1. AgSCO₃F₃ (space group R-3), 2D sheet, layer number N = 1: TASK electron affinity 2.70 eV
2. elpasolite K₂NaCrF₆, (110) surface, thickness t = 8.8 Å: DFT-LDA electron affinity 3.16 eV
3. Ba₃GeO (space group Pnma), (001) surface, thickness t = 14.9 Å: DFT (PBEsol) electron affinity 1.54 eV
4. GeP (germanium phosphide) (space group R3m), 2D sheet, 3-layer: r2SCAN meta-GGA (remark: doubtful) electron affinity 4.54 eV
5. ordered GaP₀.₅As₀.₅ (space group Pca2₁), (100) surface, thickness t = 10.2 Å: HSE06 hybrid DFT electron affinity 3.88 eV
6. SrTiF₆ (strontium hexafluorotitanate) (space group R-3m), (11-20) surface, thickness t = 3.6 Å: DFT-LDA electron affinity 4.39 eV
7. Sr2HfS4 (space group Pbam), (100) surface, 7.3 Å film: DFT (PBEsol) electron affinity 3.23 eV
8. Ca₂AsI (space group R-3m), (11-20) surface, thickness t = 6.5 Å: DFT (PBEsol) electron affinity 2.86 eV